Calculated properties

Formula  Space group  System  Theory  Remark  Result
(111) facet of SrF₂  -  reaction Sr* + PMe3(g) → Sr(PMe3)* at a top Sr atom (originally bonded to 7 F), surface area of 1.29 nm² per cell  RPBE//r²SCAN+rVV10  not checked against measurements  reaction energy for uptake of the ligand -0.03 eV
amorphous SiO₂ with an areal fluorine density of 4.1 atoms/nm²  -  etch step (*O)3SiF + HF(g) + NH3(g) → (*O)2SiF2 + *OH + NH3(g) (HF breaking the Si-O back bond, with NH3 as the proton's relay), central Si with r(Si–F) = 1.56 Å and r(Si–O) = 1.61, 1.62, 1.64 Å before reaction, scissile bond 1.64 Å, A_cell = 1.45 nm²  transition-state theory on HSE06-D3(BJ)//r²SCAN+rVV10 with a ωB97M-V cluster correction  r2SCAN+rVV10 missed its lab check on barriers; one patch of a glass that a learned potential made; one site of one small amorphous model; the surface is metastable, as it has a lower form  log10(k/s⁻¹) for barrier crossing from the adsorbed state at 25 °C 6.8; log10(k/s⁻¹) for barrier crossing from the adsorbed state at 250 °C 9.5; log10(k/s⁻¹) for barrier crossing from the adsorbed state at 600 °C 11.0
C on Si's site with added H near the interface of Si3N4 on Si(001)  -  3.8 Å into the Si from interface 1  HSE06  one site in one model  spin-only total magnetic moment of the supercell, charge state -1 0.00 μB
amorphous In-Zn oxide (In:Zn = 1:2)  -  O atom (bonded to 1 In and 3 Zn at 1.97 to 2.37 Å), defect-free, quenched sample 3  LAK on r²SCAN geometries  such values missed their lab check; a learned potential made the glass  ¹⁷O QCC (C_Q) 2.41 MHz
gas-phase reaction Al(CH₃)(NH₂)₂ + NH₃ → Al(NH₂)₃ + CH₄  -  -  r²SCAN-D4//ωB97X-D3(BJ)  the same calculation in ωB97M-V missed its lab check on activation energies  298 K activation enthalpy for the singlet channel measured from the separated-reactant asymptote 28.8 kJ/mol
O-doped BP (F-43m, 6.25% of P sites substituted, 2.7×10²¹ cm⁻³)  -  periodic dopant array, charge state q = 0, cell fixed to the undoped r2SCAN lattice, local symmetry 3m, no SOC  HSE06 on r²SCAN geometries  not checked against measurements  doping-induced shift of the lowest level of the split conduction band edge (minority spin) -0.135 eV; minority-spin spectral weight of the lowest CBM sublevel 58 %; doping-induced energy shift of the second-lowest CBM sublevel, minority spin 0.591 eV; minority-spin spectral weight of the second-lowest level of the split conduction band edge 35 %
a-In–Ga–Zn–O with cation ratio In:Ga:Zn = 5:1:3  -  In atom (bonded to 5 O at 2.05 to 2.21 Å), defect-free, melt-quenched sample 6  LAK on r²SCAN geometries  such values missed their lab check, which had only other elements; a learned potential made the glass  ¹¹⁵In quadrupolar coupling constant C_Q -175 MHz
wurtzite-structure GaN containing 25 at.% zinc and 25 at.% tin relative to total cations  -  stress-free, Ga₂₄Zn₁₂Sn₁₂N₄₈ SQS supercell, one configuration  r²SCAN+rVV10  not checked against measurements; the gap is narrow, which makes responses unsure  static dielectric constant in the c-plane, strain-clamped 11.99; static dielectric constant parallel to c at constant strain, ε∥^S 13.33
reaction SiH3N(CH3)2* → N(CH3)2* + SiH3* on Ni-terminated δ-Ni2Si(100) (axes b < a < c) precovered with 3.8 N(CH3)2 per nm²  -  in-plane cell area 1.05 nm²  harmonic transition-state theory on r²SCAN+rVV10//rev-vdW-DF2  the same calculation in rev-vdW-DF2 missed its lab check on clean surfaces' barriers; the surface itself rearranges; the layer rearranges into a higher form than its reference, and a lower one may exist; the barrier may be too high, as the path starts above the reactants' lowest state; may include the slab's own magnetism; may be too fast, as any rise to the separated fragments isn't counted  200 °C forward rate constant, log10(k/s⁻¹) -8.0; 300 °C forward rate constant, log10(k/s⁻¹) -4.6; 400 °C forward rate constant, log10(k/s⁻¹) -2.3
a-GaZnO (Ga:Zn = 2:1)  -  Zn atom (bonded to 4 O at 1.93 to 2.02 Å), defect-free, melt-quenched sample 3  r²SCAN with semicore states  such values missed their lab check; a learned potential made the glass  nuclear quadrupole coupling constant C_Q of ⁶⁷Zn 24.9 MHz
gas-phase ion-pair formation e⁻ + MoCl(NCMe)2 → Mo(NCMe)2⁺ (rearranged) + Cl⁻ + e⁻  -  NCMe: acetonitrile  r²SCAN-D4//ωB97X-D3(BJ)  not checked against measurements  thermodynamic energy threshold E_thr at 0 K 6.65 eV
Al  #225  S randomly substituted for Al, concentration of 2.9 per 100 host sites  r²SCAN on PBEsol geometries  many defects may have changed form on relaxing  approximate Al share of the projected DOS at the Fermi level 95 %; approximate S share of the projected DOS at the Fermi level 5 %